First-principles data

DFT-PBE gives a cadmium atom occupying a zinc lattice site in ZnSnPAs [Pmm2, #25] (site fraction 1/8) a cell parameter a of 4.137 angstrom, a unit-cell edge length b of 4.152 angstrom, a c of 5.841 angstrom, an average bond length at the dopant site (4 nearest neighbors) of 2.599 angstrom and a volume change per atom of 1.473 %.

PET-MAD-S 1.6 (machine-learned potential) predicts that In substituting for Al in Au4Al [R-3m] (1 in 7) has a ΔE_sub of 0.85 eV.

DFT-PBE predicts that a selenium atom occupying a bismuth lattice site in zinc-blende GaBi [F-43m, #216] (doped with 25% selenium) (remark: doubtful) has a DOS near EF (about ±0.4 eV) of 0.266 states/eV per atom.

WC gives a neutral gallium-on-tellurium antisite defect in a sheet of GaTe (36 atoms/cell) a calculated widest band gap in the vicinity of the Fermi level of 0.866 eV and a calculated occupied-unoccupied gap of 0.000 eV.

DFT-PBEsol gives a neutral phosphorus vacancy in MgTi2P2O10 [P21/c, #14] (supercell size: 30 atoms, reference: pure elements) a ΔEf of 12.45 eV.

EAM (force field) gives Fe2PtPd(100) surface [I4/mmm, #139] (7.6 Å slab) a surface energy σ of 2.17 J/m².

PET-OMat-S (machine-learned potential) gives ScIn2AlGa2N6 [Cm, #8] a shear modulus (VRH average) of 67.64 GPa, a Hill-averaged Young's modulus of 175.7 GPa, a highest zone-center phonon frequency of the computed cell of 699.5 cm⁻¹, a mixing enthalpy with respect to Cm ScIn2Ga3N6 and Cm ScIn2Al3N6 of -0.779 meV/atom, a VRH Poisson's ratio of 0.299 and a longitudinal wave velocity of the polycrystalline aggregate of 6.591 km s⁻¹.

WC gives a neutral germanium vacancy in GeSi2O6 [C2, #5] (36 atoms/cell) a total spin moment ms of the cell of 4 μB and a maximum spin magnetic moment on a single atom of 0.853 μB.